compound; space group; system; theory; remark; result
wurtzite gallium mononitride; #186; V_{Ga}–H_{i} complex, M_tot = 1 μ_B at q = -1, M_tot = 0 μ_B at q = -2; HSE06; such values missed their lab check; "lattice relaxation energy in charge state -1, starting from the relaxed structure of charge state -2 0.55 eV; Huang–Rhys factor S for relaxation in charge state -1 from the geometry of charge state -2 13; effective vibrational quantum ħΩ at charge -1 along the generalized coordinate Q between charge states -1 and -2 35 meV; lattice relaxation energy in charge state -2, starting from the relaxed structure of charge state -1 0.66 eV; Huang–Rhys factor S for relaxation in charge state -2 from the geometry of charge state -1 15; effective vibrational quantum ħΩ at charge -2 along the generalized coordinate Q between charge states -1 and -2 38 meV"
the gas-phase dissociation Nb(NtBu) → Nb + NtBu; -; -; CCSD(T)//ωB97X-D3(BJ); "not checked against measurements; some of this molecule's thresholds have a large triples correction"; dissociation energy at 0 K 5.54 eV
the reaction Al(N(CH3)2)(C2H5)* → Al(C2H5)* + N(CH3)2* on Al/Sc-terminated Al3Sc(111); -; -; r2SCAN+rVV10//rev-vdW-DF2; "the same calculation in rev-vdW-DF2 missed its lab check; the saddle has no imaginary mode on a rigid slab"; Ea from the adsorbed reactant 0.75 eV
HfCuSi2; #129; r2SCAN-relaxed structure; LAK + Boltzmann transport with a constant mean free path; the same calculation in r2SCAN missed its lab check; "ordinary RH at 295 K (H ∥ a, low-field limit, negative if electron-like) 6.60 ×10⁻¹⁰ m³/C; ordinary weak-field Hall coefficient at 295 K with the field along the c axis (negative for electron-like carriers) 1.58 ×10⁻¹⁰ m³/C; orientationally averaged weak-field ordinary Hall coefficient at 295 K 4.93 ×10⁻¹⁰ m³/C"
aqueous oxidation of the Si-Si bond of SiH3-SiH3 (a cluster model of silicon) by H2O2; -; 3 additional explicit water molecules, 1 M etchant, stepwise oxidation, alternative to the lowest pathway found; r2SCAN-D4/SMD//B3LYP-D4; this method missed its lab check; Gibbs free energy barrier at 25 °C (largest rise from the reactants or any preceding minimum) 105.3 kJ/mol
MoOF4 + cyclo-(NHSiH2NHSiH2) → MoO(NHSiH2NHSiH2F)F3 transition state (gas phase); -; "singlet path; second reactant: a molecular model of a silazane ring of two Si; surface modeled: silicon nitride"; ωB97X-D3(BJ); -; "d(Si–F) of the forming bond 2.32 Å; Mayer bond order of the developing silicon–fluorine bond 0.20"
amorphous In-Ga-Zn oxide (In:Ga:Zn = 3:1:1); -; "O atom (bonded to 4 In; 3.71 Å from the defect) at interstitial H (charge +1; as a hydroxyl; nearest metals In at 2.4 Å, In at 2.8 Å, Zn at 2.8 Å, In at 2.8 Å and In at 2.9 Å)"; HSE06 on r2SCAN geometries; "such values missed their lab check; a learned potential made the glass"; C_Q (e²qQ/h) of ¹⁷O 3.05 MHz
SiHCl3 on the mixed nickel/silicon-terminated NiSi (111) surface; -; -; detailed balance with unit sticking on optB88-vdW//rev-vdW-DF2; the same calculation in rev-vdW-DF2 missed its lab check on binding energies; "desorption rate constant at 200 °C, log10(k/s⁻¹) 11.2; desorption rate constant at 300 °C, log10(k/s⁻¹) 11.9; desorption rate constant at 400 °C, log10(k/s⁻¹) 12.4"
CH2CCH2/Ir(211); -; -; r2SCAN+rVV10//rev-vdW-DF2; the same calculation in rev-vdW-DF2 missed its lab check; "adsorbate binding energy (negative = attractive) -3.35 eV; ΔE_form (ref. CH4(g) and H2(g)) 1.85 eV"
gaseous Ta(NEtMe)2; -; name: bis(ethylmethylamido)tantalum; ωB97M-V without VV10//ωB97X-D3(BJ); -; dipole moment 0.69 D
unsupported (-101) nanosheet comprising 8 cationic layers of m-ZrO2 (P21/c); -; 3 H2O adsorbed on each surface per 35 Å² cell; r2SCAN on r2SCAN+rVV10 geometries; "not checked against measurements; sensitive to the arrangement of H"; absolute electrostatic potential energy difference between the vacuum regions on either side of the slab 0.00 eV
Pca2_1 ZrO2:(Y,Ge) with 6.25% Y and 3.12% Ge on the cation sublattice and 1.56% charge-compensating V_O on the O sublattice; -; stress-free, Zr29Y2GeO63 SQS supercell, one configuration; HSE06; -; "mean strain-clamped static permittivity, electronic plus ionic 26.0; εa at fixed strain (static, long axis) 21.0; static dielectric constant along b at fixed strain 26.7; low-frequency dielectric constant along [001], the polar axis, at constant strain 30.3"
Pca2₁ HfO2 with Gd on 3.12% and Nb on 3.12% of the cation sites; -; stress-free, Hf30GdNbO64 SQS supercell, one configuration; LDA; not checked against measurements; one third of the trace of the optical dielectric tensor 5.21
(010)-oriented β-Ga2O3 with a hydroxylated surface, 5.8 terminal and 5.8 bridge-bonded OH per nm²; -; "reaction (O)2GaMe* + H2O → (O)2Ga(OH)* + CH4 (co-reactant's ligand exchange; following O-H* + GaMe3 → O-GaMe2* + CH4 and then O-H* + O-GaMe2* → (O)2GaMe* + CH4; the grafted Ga is bonded to two O and two OH of the surface), surface cell area 1.37 nm²"; transition-state theory on RPBE//r2SCAN+rVV10; "r2SCAN+rVV10 missed its lab check on barriers; a higher saddle may lie on the way; a lower path may exist; the barrier may be largely the molecule's release from another site"; "log10(rate/s⁻¹) per free site from the gas at 1 Torr, 200 °C -10.1; log10(rate/s⁻¹) per free site from the gas at 1 Torr, 300 °C -8.1; log10(rate/s⁻¹) per free site from the gas at 1 Torr, 400 °C -6.7; base-10 logarithm of the rate constant (s⁻¹) at 100 °C, with the adsorbed state as the initial state -5.5; base-10 logarithm of the rate constant (s⁻¹) at 200 °C, with the adsorbed state as the initial state -1.7; base-10 logarithm of the rate constant (s⁻¹) at 300 °C, with the adsorbed state as the initial state 0.8"
La2Ni2I; P-6m2; r2SCAN structure; r2SCAN + spin-orbit coupling + Boltzmann transport with a constant mean free path; "not checked against measurements; without dispersion, so weakly bound layers or chains may lie too far apart"; "Δρ⊥/ρ0 (orbital, averaged over three axes, Bλ = 100 T·nm) 2.0 %; Δρ⊥/ρ0 (orbital, averaged over three axes, Bλ = 1000 T·nm) 53 %; longitudinal Lorentz-force magnetoresistance Δρ/ρ0 (three-axis mean, B × mean free path = 100 T nm) 0.42 %; longitudinal Lorentz-force magnetoresistance Δρ/ρ0 (three-axis mean, B × mean free path = 1000 T nm) 11 %"
polar orthorhombic (Pca21) Hf0.5Zr0.5O2 with Al on 6.25% of the cation sites, Gd on 6.25% of the cation sites and compensating vacancies on 3.12% of the O sites; -; stress-free, one quasi-random Hf14Zr14Al2Gd2O62 cell; PBEsol; linear only in small fields; "mean strain-clamped static permittivity, electronic plus ionic 27.8; εa at fixed strain (static, long axis) 21.5; static dielectric constant along b at fixed strain 27.9; low-frequency dielectric constant along [001], the polar axis, at constant strain 34.0"
surface reaction AlH2(CH3)_ads → AlH(CH3)_ads + H_ads on IrAl(110), Al/Ir termination; -; -; RPBE//rev-vdW-DF2; a bond is so stretched that an adsorbate may be little more than its pieces; Ea from the adsorbed reactant 0.13 eV
Si (elemental silicon); #227; Mo_i at the 30° Shockley partial, Burgers vector 1/6⟨112⟩, line along ⟨110⟩, glide plane (111), core structure: glide set, with its core atoms paired along the line, one defect per 15.4 Å of line; HSE06 on r2SCAN geometries; the same calculation in r2SCAN missed its lab check; "Eb to the dislocation (q = 0, Eb > 0 attractive) 0.08 eV; Eb to the dislocation (q = +1, Eb > 0 attractive) 0.18 eV"
gas-phase reaction Ga(iPr)Cl2 → GaHCl2 + propene; -; -; CCSD(T)//PBE0-D3(BJ); not checked against measurements; ΔrH(298 K) 110.7 kJ/mol
formation of TiCl2* and N(CH3)2* from Ti(N(CH3)2)Cl2* on TiN(100) terminated by both N and Ti atoms; -; -; harmonic transition-state theory on optB88-vdW//rev-vdW-DF2; the same calculation in rev-vdW-DF2 missed its lab check on barriers; "log10 k_fwd (s⁻¹) at 200 °C -3.9; log10 k_fwd (s⁻¹) at 300 °C -1.0; log10 k_fwd (s⁻¹) at 400 °C 1.1; log10 of the reverse rate coefficient in s⁻¹ per surface site at 300 °C, for unit coverages of the reacting species 6.1"
dissociative electron ionisation of an isolated CF2I2 molecule giving neutral CF2I, I⁺ and 2 outgoing electrons; -; -; B2GP-PLYP-D3(BJ)//ωB97X-D3(BJ); this method's mean absolute error is over its lab check's limit; 0 K thermochemical limit for the reaction 12.23 eV
Cu2O(100) with a bridging OH density of 5.6 nm⁻², as a model of the native oxide on Cu; -; reaction O-H* + CoCp(CO)2 → O-Co(CO)2* + CpH (CoCp(CO)2 = dicarbonyl(cyclopentadienyl)cobalt), 1.43 nm² surface unit cell; HSE06-D3(BJ)//r2SCAN+rVV10; not checked against measurements; "ΔEr for forming the adsorbed products from the non-interacting reactants 0.71 eV; energy of the separated products relative to the separated reactants, with surface annealing 1.08 eV"
InGaZnO4 (indium gallium zinc oxide); #10; W_{Ga} defect, ordered-cation model, ground-state structure for each q; r2SCAN; not checked against measurements; "relaxation volume for q = +3, EF at the VBM 17.0 Å3; relaxation volume of the defect with charge +3, electron chemical potential at the CBM 26.5 Å3; gradient of formation energy against tensile biaxial strain, (001) plane, charge +3, p-type limit (EF at VBM) 95 meV/%; rate of change of formation energy with axial tensile strain, stress applied along [100] only, charge +3, electron chemical potential at the valence band maximum 0 meV/%"
α-Al2O3 (surface orientation (0001), no adsorbates); -; ordered monolayer of the phosphonic acid C6H6F9O3P (R-PO(OH)2 → RPO3H* + H*, R = 1H,1H,2H,2H-perfluorohexyl, H* on a surface anion), 1-molecule cell, 2.56 molecules/nm²; rev-vdW-DF2; "this kind of calculation missed its lab check; protons moved, so the layer isn't quite the equation's product; includes a rearrangement of the surface"; molecular layer thickness, taken as the vertical distance from the uncoated surface's top atom to the layer's top atom, H not counted 8.9 Å
wurtzite ZnO with hafnium substituted on 2.08% of cation sites and a compensating cation-vacancy concentration of 2.08% of cation sites; -; stress-free, Zn46HfO48 SQS supercell, one configuration; HSE06; not checked against measurements; stiffened longitudinal acoustic velocity along c 6.07 km/s
a-In-Zn-O (cation ratio In:Zn = 1:2); -; "O atom (bonded to 1 In and 3 Zn; 3.28 Å from the defect) at an O vacancy (charge +2; the missing O was bonded to 2 In and 2 Zn; nearest metals In at 2.2 Å, Zn at 2.3 Å, Zn at 2.4 Å, In at 2.6 Å and Zn at 3.4 Å)"; HSE06 on r2SCAN geometries; "such values missed their lab check; a learned potential made the glass; includes a lasting rearrangement of the glass"; C_Q (e²qQ/h) of ¹⁷O -2.32 MHz
bare Mo(110); -; one impact of a neutral 5 eV F atom, incident along the normal, aimed at a point 0.1 Å from the highest Mo atom, on a line that passes 0.10 Å from Mo at the top and 1.47 Å from Mo 2.1 Å below the top, slab at 0 K; r2SCAN molecular dynamics; "not checked against measurements; the total energy wasn't well conserved; one trajectory, not a mean"; "final translational energy E_f of scattered F 1.86 eV; F energy retention on reflection 37.1 %"
near-interface Si dangling bond backed by three N, Si3N4 on the polar faces of Al0.25Ga0.75N; -; 1.0 Å into the amorphous Si3N4 from interface 2, the N face, (000-1), of Al0.25Ga0.75N against Si3N4, total charge 0, reaction: among the atoms of Si• + HCl, a step that breaks N-Si and Si-H and forms N-H and Si-Cl; LC-ωPBE; "one path at one site in one model; a more direct path may be much lower; the dangling bond's spin starts on another atom; not checked against measurements"; ETS relative to neutral DB + HCl(g) 1.24 eV
hydroxylated monoclinic HfO2(-111), with 2.3 terminal OH and 2.3 bridging OH per nm²; -; "surface Hf atom (bonded to 6 O, and to N of the adsorbate; 1.5 Å below the adsorbate-free surface's top heavy atom) beside intact adsorbed trimethyl(pyrrolidino)silane, coverage 0.76 per nm²"; HSE06 ΔSCF on r2SCAN+rVV10 geometries; "its lab check passed, but had no case like this; less sure for a transition metal in a compound"; EB(Hf 4f7/2) − EB(substrate Hf 4f7/2) 0.24 eV
transformation of Zr(OH)3(OZr(OH)3) into ZrBr(OH)3 and Zr(OH)4 by reaction with HBr under aqueous conditions; -; undissociated species, c = 1 mol/L, pure H2O as implicit solvent only; DLPNO-CCSD(T)/CBS//B3LYP-D4 plus ωB97M-V/SMD solvation; checked against only a few measurements; ΔG_rxn at 25 °C -33.4 kJ/mol
N dopant at the O site of amorphous In-Zn-O with cation ratio In:Zn = 1:5; -; O site, d(O–Zn) = 1.94, 1.96, 1.96, 2.03 Å in the pristine structure; HSE06 (relaxed in HSE06); "a learned potential made the glass; not checked against measurements, and a related check on crystals missed; the RPA puts such levels lower in energy; one site in one model"; charge-state transition level (-1/+1) under the CBM 0.82 eV
ordered Ge0.25Si0.75; #115; Rh_{Ge} defect, alloy with an ordered atomic arrangement; HSE06; this method missed its lab check on levels; "0–0 transition energy for electron capture starting from charge state +1 0.50 eV; Franck–Condon shift for electron capture at charge +1 0.15 eV; avg. phonon energy (e⁻ capture at q = +1) 31 meV; lower limit of the Huang-Rhys parameter for electron capture at q = +1 4.7; classical activation energy for non-radiative electron capture by a centre of charge +1 0.21 eV; Eem (radiative e⁻ capture, initial charge +1) 0.35 eV"